We ran PBE0-D3(BJ) on r²SCAN+rVV10 geometries on the reaction B-N + HF → B-F + H-N of one molecule with one B-N bond in amorphous SiBCN with 8% H (modelled as Si28B24N54C8H10) (at one 1.44 Å bond picked for a low transition state, with the attacked B bonded to 3 N, and the leaving N to 1 H, 1 B and 1 Si at angles of 116° and 118° to the bond) (remark: not checked against measurements; the glass is a bond-switching model; this glass's gap and easiest reactions may be those of defects) and found that its insertion energy of the intact molecule from the gas phase to a site beside the bond in the empty glass is -0.61 eV.

We ran r²SCAN on r²SCAN+rVV10 geometries on the reaction Si-C + H2 → Si-H + H-C of one molecule with one Si-C bond in organosilicate glass (SiCOH) with 25% of its bridges as Si-CH<sub>2</sub>-Si (Si<sub>32</sub>C<sub>16</sub>O<sub>48</sub>H<sub>32</sub> model) (a single typical 1.88 Å bond between the attacked Si (bound to 2 O, 2 C) and the leaving C (bound to 2 H, 2 Si, angles to the bond 107°, 108°, 118°)) (remark: not checked against measurements; the glass is a bond-switching model) and found that its insertion energy of the intact molecule from the gas phase to a site beside the bond in the empty glass is -0.03 eV.

When the reaction Si-O + HBr → Si-Br + H-O of one molecule with one Si-O bond in amorphous SiO2 (at one 1.6 Å bond picked as typical, with the attacked Si bonded to 4 O, and the leaving O to 2 Si at an angle of 165° to the bond) is calculated with rev-vdW-DF2 on r²SCAN+rVV10 geometries (remark: not checked against measurements; a learned potential made the glass), the insertion energy of the intact molecule from the gas phase to a site beside the bond in the empty glass is -0.40 eV.

We ran r²SCAN+rVV10 on the reaction Y-O + H2O → Y-OH + H-O of one molecule with one Y-O bond in amorphous Y2Si2O7 (at one 2.31 Å bond picked as typical, with the attacked Y bonded to 7 O, and the leaving O to 1 Si and 2 Y at angles of 87° and 127° to the bond) (remark: not checked against measurements; a learned potential made the glass; other bonds change too; the search is unsure in glasses with a metal) and found that its insertion energy of the intact molecule from the gas phase to a site beside the bond in the empty glass is -0.22 eV.

When the reaction Si-CH3 + HBr → Si-Br + CH4 of one molecule with one Si-CH3 bond in hydrogenated amorphous silicon carbonitride (SiCN:H) with 39% H (modelled as Si36N22C28H54) (at one 1.86 Å bond picked as typical, with the attacked Si bonded to 2 N and 2 C, and the leaving C to 3 H and 1 Si at angles of 110°, 111° and 112° to the bond) is calculated with r²SCAN+rVV10 (remark: not checked against measurements; the glass is a bond-switching model), the insertion energy of the intact molecule from the gas phase to a site beside the bond in the empty glass is -0.27 eV.

When the reaction Si-O + HBr → Si-Br + H-O of one molecule with one Si-O bond in OSG (SiCOH) with one methyl group per Si atom (modeled as Si<sub>22</sub>C<sub>22</sub>O<sub>33</sub>H<sub>66</sub>) (for a single site chosen for its low-energy product, bond length 1.65 Å, the Si under attack bound to 3 O and 1 C and the departing O to 2 Si at 128° to that bond) is calculated with PBE0-D3(BJ) on r²SCAN+rVV10 geometries (remark: not checked against measurements; the glass is a bond-switching model), the insertion energy of the intact molecule from the gas phase to a site beside the bond in the empty glass is -0.18 eV.

We ran r²SCAN on r²SCAN+rVV10 geometries on the reaction Si-N + H2O → Si-OH + H-N of one molecule with one Si-N bond in a-Si<sub>2</sub>N<sub>2</sub>O (one bond chosen for a low-lying TS, d(Si–N) = 1.79 Å, ∠Si–N–Si = 93° and 156° from this bond, 4 N on the attacked Si, 3 Si on the leaving N) (remark: not checked against measurements; a learned potential made the glass) and found that its insertion energy of the intact molecule from the gas phase to a site beside the bond in the empty glass is -0.22 eV.

When the reaction Si-O + HF → Si-F + H-O of one molecule with one Si-O bond in a-Al<sub>2</sub>SiO<sub>5</sub> (at one 1.58 Å bond between the attacked Si (bonded to 4 O) and the leaving O (bonded to 1 Si and 1 Al, bond angle 142°), selected for its low transition state) is calculated with r²SCAN+rVV10 (remark: not checked against measurements; a learned potential made the glass; the search is unsure in glasses with a metal), the insertion energy of the intact molecule from the gas phase to a site beside the bond in the empty glass is -0.77 eV.

We ran rev-vdW-DF2 on r²SCAN+rVV10 geometries on the reaction Na-O + H2O → Na-OH + H-O of one molecule with one Na-O bond in a-Na<sub>2</sub>Si<sub>2</sub>O<sub>5</sub> (at one 2.2 Å bond picked for a low transition state and for a low product, with the attacked Na bonded to 3 O, and the leaving O to 1 Si and 2 Na at angles of 87° and 145° to the bond) (remark: not checked against measurements; a learned potential made the glass; other bonds change too; the search is unsure in glasses with a metal) and found that its insertion energy of the intact molecule from the gas phase to a site beside the bond in the empty glass is -1.11 eV.

When the reaction La-O + H2O → La-OH + H-O of one molecule with one La-O bond in amorphous La2Si2O7 (at one 2.75 Å bond picked for a low transition state, with the attacked La bonded to 8 O, and the leaving O to 1 Si and 2 La at angles of 92° and 98° to the bond) is calculated with rev-vdW-DF2 on r²SCAN+rVV10 geometries (remark: not checked against measurements; a learned potential made the glass; other bonds change too; the search is unsure in glasses with a metal), the insertion energy of the intact molecule from the gas phase to a site beside the bond in the empty glass is -0.73 eV.

When the reaction Si-Si + HF → Si-F + H-Si of one molecule with one Si-Si bond in silicon-rich hydrogenated amorphous silicon nitride (SiN:H) with 13% H (modelled as Si52N56H16) (at one 2.33 Å bond picked as typical, with the attacked Si bonded to 3 N and 1 Si, and the leaving Si to 2 N and 2 Si at angles of 102°, 111° and 134° to the bond) is calculated with PBE0-D3(BJ) on r²SCAN+rVV10 geometries (remark: not checked against measurements; the glass is a bond-switching model), the insertion energy of the intact molecule from the gas phase to a site beside the bond in the empty glass is -0.35 eV.

When the reaction Si-N + H2O → Si-OH + H-N of one molecule with one Si-N bond in a-SiCN:H (21 at.% H, Si<sub>46</sub>N<sub>32</sub>C<sub>26</sub>H<sub>28</sub>) (at one 1.79 Å bond picked for a low transition state and for a low product, with the attacked Si bonded to 1 H and 3 N, and the leaving N to 3 Si at angles of 89° and 120° to the bond) is calculated with r²SCAN on r²SCAN+rVV10 geometries (remark: not checked against measurements; the glass is a bond-switching model; this glass's gap and easiest reactions may be those of defects), the insertion energy of the intact molecule from the gas phase to a site beside the bond in the empty glass is -0.49 eV.